* Ta-substituted beta-Ga₂O₃ (C2/m, Ga-site fraction 2.5%, dopant concentration 9.5×10²⁰ cm⁻³), periodic array of neutral dopants, site beside 6 O, at the undoped r2SCAN lattice, site symmetry m, no spin-orbit coupling: LAK on r2SCAN geometries (remark: not checked against measurements) mean energy of the second-lowest majority-spin Ta d level in the conduction band above the valence band edge 4.91 eV, E_min − E_VBM of the second-lowest majority-spin Ta d level in the conduction band 4.83 eV, upper edge of the second-lowest majority-spin Ta d resonance in the conduction band relative to the VBM 5.03 eV, filling of the second-lowest majority-spin Ta d level in the conduction band 0.0 %, share on Ta of the second-lowest majority-spin Ta d level in the conduction band 72 %